Calculated properties

Q: What does WC give for the strontium cadmium nitride SrCd2N2 (P-3m1, no. 164)?
A: The elastic stiffness constant C44 is 62.41 GPa, the Poisson's ratio (Voigt–Reuss–Hill average) is 0.271, the isotropic aggregate VP is 5.006 km/s, the polycrystalline transverse sound velocity is 2.805 km/s and the ΘD (elastic) is 367.7 K.